{"formula": "KGeVCl6", "sg": "C2", "case": "spins up-down-up-down", "xc": "LDA+U", "largest spin moment on one atom [μB]": 1.994}